PBEsol predicts that Cs2Rb2K3NaS4 [Fmm2] has a formation energy of -1.06 eV per atom.
HSE06+D3(BJ) predicts that HfSn2S4Se2 [Cm] has a mean electron effective mass of 0.66 electron masses.
PBEsol gives MgHg6Se6Te [R3m, No. 160] (remark: without LO-TO splitting) a highest zone-center phonon frequency of 298 cm⁻¹.
rVV10 gives ordered WSe0.25Te1.75 [Cm, No. 8] ([001] axis strained by +1.6%, remaining dimensions unchanged) (remark: without LO-TO splitting) a highest zone-center phonon frequency of 244 cm⁻¹.